DFT results

* Li₂ZnOSe (space group P4/mmm), +1.2% [100] uniaxial strain: MACE-MPA-0 (machine-learned potential) strain energy 0.512 meV per atom, applied uniaxial stress (σ > 0 for tension) 1.025 GPa
* Pt₂NiCu₃ (space group P3̄m1), biaxially strained by +1% in the (0001) plane: EAM (force field) strain energy 2.024 meV per atom, average in-plane normal stress (+ tensile, − compressive) 2.536 GPa